Computed values

| Formula | Space group | Method | Remark | Magnetization M [μB/atom] |
|---|---|---|---|---|
| rhombohedral Zn3Co | R3 | r²SCAN | the magnetic order is undecided | 0.25 |
| orthorhombic WNbTi2C4 | Cmmm | r²SCAN | - | 0.00 |
| rhombohedral SnP2S6 | R3 | r²SCAN+rVV10 | - | 0.00 |
| trigonal MnNaTe2 | P-3m1 | r²SCAN | the magnetic order is undecided | 1.00 |
| orthorhombic AZTS | C222_1 | r²SCAN | - | 0.00 |
| rhombohedral SiBCP | R3m | r²SCAN | - | 0.00 |
| hexagonal Rh3Cr | P6_3/mmc | r²SCAN | - | 0.00 |
| orthorhombic SnZn2CsP3 | Ama2 | r²SCAN | - | 0.00 |
| monoclinic Ga2As2H2ICl | Pm | HSE06+D3 | - | 0.00 |
| cinnabar mercuric telluride | - | r²SCAN+rVV10 | - | 0.00 |
| Mg2ZnN2 | Ibca | r²SCAN | - | 0.00 |
| orthorhombic BiSbCl6 | Pmn2_1 | r²SCAN | - | 0.00 |